[DFT-PBEsol] HfZr2TiO8 (hafnium zirconium titanium oxide) (P-42m), Vac_{Zr}^{0}, pure-element reservoirs, 24-atom supercell: defect formation energy = 17.0 eV
[DFT-r2SCAN] C1 N1 Ti2 (R-3m), Vac_{C}^{0}, pure-element reservoirs, 28-atom supercell: defect formation energy = 1.2 eV
[DFT-PBEsol] Co2FeSi (cobalt iron silicide) (Fm-3m), Vac_{Co}^{0}, pure-element reservoirs, 32-atom supercell: defect formation energy = 0.7 eV
[DFT-PBE] B20 PtAl, Al_{Pt}^{0}, 32-atom simulation cell, Pt-rich chemical potentials: defect formation energy = 4.0 eV
[PBE+D3(BJ)] Ga1 In3 S2 Se2 (P3m1), Vac_{In}^{0} (next to 1 In and 3 Se), pure-element reservoirs, 32-atom supercell: defect formation energy = 2.8 eV
[DFT (LDA)] L21 Ni2ZnGe, Vac_{Ni}^{0}, pure-element reservoirs, 32-atom supercell (remark: doubtful: it includes the strain energy of another functional's geometry): defect formation energy = 0.5 eV
[PW91] galena (lead sulfide) (Fm-3m), O_{i}^{0}, 32-atom simulation cell, Pb-rich chemical potentials: defect formation energy = -0.4 eV
[DFT-PBEsol] TaTi3Si4 (Pmmm), neutral Si vacancy (site 2 of 2), 32-atom cell, from the pure elements: defect formation energy = 2.3 eV
[DFT-PBEsol] PdNiSi4 (R-3m), neutral C interstitial, 24-atom cell, from the pure elements: defect formation energy = 2.6 eV
[DFT-PBE] Ag6InSn (P4/mmm), neutral In vacancy, 32-atom cell, from the pure elements: defect formation energy = 0.8 eV
[MACE-MPA-0 (machine-learned potential)] Ge5 Si4 Sn1 (Cm), Vac_{Ge}^{0} (next to 4 Si), pure-element reservoirs, 30-atom supercell: defect formation energy = 1.2 eV
[WC] VMoCo2Si2 (vanadium molybdenum cobalt silicide) (P-4m2), Co_{V}^{0}, pure-element reservoirs, 24-atom supercell (remark: doubtful: it includes the strain energy of another functional's geometry): defect formation energy = 0.9 eV
[PBE+D3(BJ)] In2Ga2Se3Te (P3m1), neutral In-on-Te antisite, 32-atom cell, from the pure elements (remark: doubtful): defect formation energy = 1.4 eV
[DFT-PBE] LaYAl2O6 (lanthanum yttrium aluminum oxide) (R32), Vac_{La}^{0}, pure-element reservoirs, 40-atom supercell: defect formation energy = 12.4 eV
[PET-OMAD-S+D3(BJ) (machine-learned potential)] BaAg2O2 (barium silver oxide) (I4_1/amd), Vac_{Ag}^{0}, pure-element reservoirs, 30-atom supercell: defect formation energy = 0.6 eV
[MACE-MPA-0 (machine-learned potential)] erniggliite (Tl2As2SnS6), S_{Tl}^{0}, pure-element reservoirs, 33-atom supercell: defect formation energy = 1.7 eV
[rev-vdW-DF2] NbWTe4 (niobium tungsten telluride) (P-6m2), W_{Nb}^{0}, pure-element reservoirs, 24-atom supercell: defect formation energy = 1.0 eV
[DFT-r2SCAN] sodium trivanadate (NaV3O8) (P2_1/m), Va_{O}^{0} (site 1 of 8), pure-element reservoirs, 48-atom supercell (remark: doubtful: it includes the strain energy of another functional's geometry): defect formation energy = 4.0 eV
[DFT (LDA)] ceria (CeO2) (I4_1/amd), Vac_{Ce}^{0}, 30-atom simulation cell, Ce-rich chemical potentials: defect formation energy = 17.3 eV
[SevenNet-l3i5 (machine-learned potential)] rock-salt hafnium nitride, C_{i}^{0}, 32-atom simulation cell, N-rich chemical potentials: defect formation energy = 3.1 eV
[MACE-MPA-0 (machine-learned potential)] CrAu7 intermetallic (Fm-3m), Vac_{Au}^{0} (next to 12 Au), 32-atom simulation cell, Cr-rich chemical potentials: defect formation energy = 0.4 eV
[rev-vdW-DF2] Hf2 S4 Se2 Zr1 (C2/m), Se_{Hf}^{0}, pure-element reservoirs, 27-atom supercell (remark: doubtful: it includes the strain energy of another functional's geometry): defect formation energy = 5.4 eV
[rev-vdW-DF2] CdHgZn4Te6 (P3m1), neutral Zn-on-Te antisite (site 5 of 6), 36-atom cell, from the pure elements (remark: doubtful: it includes the strain energy of another functional's geometry): defect formation energy = 2.0 eV
[TPSS] W3MoSi8 (tungsten molybdenum silicide) (Immm), Vac_{Si}^{0} (site 3 of 3), pure-element reservoirs, 36-atom supercell (remark: doubtful: it includes the strain energy of another functional's geometry): defect formation energy = 3.1 eV